Calculated properties

Rb3ScP2 (space group Ibam, orthorhombic) was studied in r2SCAN, where its theoretical density equals 2.88 g/cc, its formation energy ΔEcp relative to the most competing phases equals -42 meV atom⁻¹ and its cohesive energy (E_coh) equals 2.97 eV atom⁻¹. Within r2SCAN, RbGeCl3 (rubidium germanium trichloride) (space group R3c, rhombohedral) is found to have an ion-clamped dielectric constant of 3.32. Ga5Al6 (space group I4/mmm, tetragonal) was studied in r2SCAN, where its V/N equals 17 Å^3/atom. Within r2SCAN, LuSF (space group P213, cubic) is found to have a bulk elastic modulus of 91 GPa. Within r2SCAN, Sr2CdZnO4 (space group P21/m) is found to have an electron effective mass m* of 0.36 m0. Within r2SCAN+rVV10, CaPbTi2O6 (space group R3, rhombohedral) is found to have a magnetic moment of 0.0 μ_B/atom. Ba3Si2O4Te3 (space group R3m) was studied in r2SCAN, where its calculated Kane energy parameter of the lowest vertical band-to-band transition equals 0.00 eV. Within r2SCAN+rVV10, BaCuH (space group P4/nmm) is found to have a V/N of 21 Å^3/atom. Within r2SCAN, RbKAu2 (space group R-3m, rhombohedral) is found to have a formation energy of -0.3 eV atom⁻¹. CaBeAs2 (space group P21/m, monoclinic) was studied in r2SCAN, where its formation energy equals -0.8 eV atom⁻¹. Cs2PbSe2 (space group C2/c) was studied in r2SCAN, where its magnetic moment equals 0.0 μ_B/atom. ZrSnSe2S2 (space group P-3m1, trigonal) was studied in HSE06, where its calculated smallest direct band-gap energy Eg,dir equals 1.62 eV.